DFT results

Within r2SCAN, a Zn_{C} center in carbon (Fd-3m) (neutral charge state, spin magnetic moment 2 μB) (remark: rough, as its spin state depends on the k-points) is found to have an on-site IFC of Zn (softest axis) of 23.6 eV/Å², an on-site force constant of Zn along the intermediate principal axis of 23.6 eV/Å² and an on-site force constant of Zn along the stiffest direction of 41.9 eV/Å².